1. InGa4AlN6 (space group P3m1): PET-MAD-S 1.6 (machine-learned potential) arithmetic mean of the Voigt and Reuss shear moduli 97.59 GPa, E_VRH 248.4 GPa, elastic constant C11 323.6 GPa, elastic constant C12 122.3 GPa, elastic constant C13 94.31 GPa, elastic constant C33 372.9 GPa
2. orthorhombic C2GePb3 (space group No. 44): MACE-MPA-0 (machine-learned potential) arithmetic mean of the Voigt and Reuss shear moduli 25.60 GPa, E_VRH 67.22 GPa, ν (Hill average) 0.313, longitudinal wave velocity of the polycrystalline aggregate 3.250 km/s, polycrystalline transverse sound velocity 1.695 km/s, Debye temperature (elastic) 200.6 K
3. 2H-CSi, wurtzite input cell: Vashishta (force field) arithmetic mean of the Voigt and Reuss shear moduli 126.1 GPa, E_VRH 321.2 GPa; vs experiment: CSi (phase not stated): shear modulus = 168.3 GPa (298 K, sample density 3.128 g/cm3); CSi (α, P63mc): Young's modulus = 480 GPa (ceramic, hot-pressed)
4. rhombohedral Bi2GeSTe3 (space group No. 160): DFT (LDA) arithmetic mean of the Voigt and Reuss shear moduli 27.36 GPa, E_VRH 68.15 GPa, elastic constant C11 88.66 GPa, elastic constant C12 25.39 GPa, elastic constant C13 30.37 GPa, elastic constant C33 58.07 GPa
5. rhombohedral NiTe2Zn (space group No. 160): SevenNet-0 (machine-learned potential) arithmetic mean of the Voigt and Reuss shear moduli 8.60 GPa, E_VRH 24.14 GPa, elastic constant C11 58.28 GPa, elastic constant C12 37.85 GPa, elastic constant C13 30.26 GPa, elastic constant C33 65.31 GPa
6. Ba2InSbO6 (space group P4/mmm): DFT-PBEsol arithmetic mean of the Voigt and Reuss shear moduli 79.00 GPa, E_VRH 198.0 GPa, elastic constant C11 268.7 GPa, elastic constant C12 82.67 GPa, elastic constant C13 71.64 GPa, elastic constant C33 222.0 GPa
7. Cd4CCl4 (space group I4/mmm): SevenNet-l3i5 (machine-learned potential) arithmetic mean of the Voigt and Reuss shear moduli 9.75 GPa, E_VRH 27.74 GPa, elastic constant C11 74.99 GPa, elastic constant C12 69.90 GPa, elastic constant C13 42.15 GPa, elastic constant C33 86.17 GPa
8. wurtzite Si0.5Ge0.5: GFN1-xTB (tight binding) arithmetic mean of the Voigt and Reuss shear moduli 38.15 GPa, E_VRH 97.98 GPa, elastic constant C11 133.3 GPa, elastic constant C12 52.17 GPa, elastic constant C13 39.84 GPa, elastic constant C33 150.6 GPa
9. cubic Cu (space group No. 225): DFT-PBE (remark: doubtful) arithmetic mean of the Voigt and Reuss shear moduli 52.51 GPa, E_VRH 140.2 GPa, elastic constant C11 178.0 GPa, elastic constant C12 123.6 GPa, elastic constant C44 81.43 GPa, ν (Hill average) 0.335; vs experiment: shear modulus = 48.3 GPa (fcc), Young's modulus = 130 GPa (fcc), C11 = 168.4 GPa (cubic, single crystal, 298 K), C12 = 121.4 GPa (fcc), C44 = 75.3 GPa (cubic, single crystal, 298 K, adiabatic), Poisson's ratio = 0.35 (fcc)
10. monoclinic ordered Ge2.5Sn0.5N4 (space group No. 6): PET-OMat-S (machine-learned potential) arithmetic mean of the Voigt and Reuss shear moduli 66.65 GPa, E_VRH 173.2 GPa
11. orthorhombic AgCuSe (space group No. 63): PBEsol+U arithmetic mean of the Voigt and Reuss shear moduli 14.43 GPa, E_VRH 38.98 GPa, ν (Hill average) 0.351, longitudinal wave velocity of the polycrystalline aggregate 2.945 km/s, polycrystalline transverse sound velocity 1.412 km/s, Debye temperature (elastic) 176.7 K
12. orthorhombic AsGaInSb (space group No. 25): DFT-PBEsol arithmetic mean of the Voigt and Reuss shear moduli 27.62 GPa, E_VRH 70.57 GPa
13. Pt3Fe (space group Pm-3m), on the lattice of Ni3Fe: EAM (force field) arithmetic mean of the Voigt and Reuss shear moduli 63.09 GPa, E_VRH 183.3 GPa, elastic constant C11 670.1 GPa, elastic constant C12 637.0 GPa, elastic constant C44 140.6 GPa, ν (Hill average) 0.453
14. monoclinic Au2Ga2S3Se (space group No. 6): PET-MAD-S 1.6 (machine-learned potential) arithmetic mean of the Voigt and Reuss shear moduli 32.38 GPa, E_VRH 84.76 GPa, ν (Hill average) 0.309, longitudinal wave velocity of the polycrystalline aggregate 3.907 km/s, polycrystalline transverse sound velocity 2.056 km/s, Debye temperature (elastic) 255.6 K
15. trigonal AsBiTe2 (space group No. 156): MACE-MPA-0+D3(BJ) (machine-learned potential) arithmetic mean of the Voigt and Reuss shear moduli 16.02 GPa, E_VRH 43.12 GPa, elastic constant C11 74.13 GPa, elastic constant C12 30.76 GPa, elastic constant C13 37.89 GPa, elastic constant C33 58.38 GPa
16. rhombohedral AlC7Hf6 (space group No. 166): SevenNet-0 (machine-learned potential) arithmetic mean of the Voigt and Reuss shear moduli 136.7 GPa, E_VRH 345.3 GPa, elastic constant C11 437.7 GPa, elastic constant C12 157.4 GPa, elastic constant C13 153.2 GPa, elastic constant C33 388.9 GPa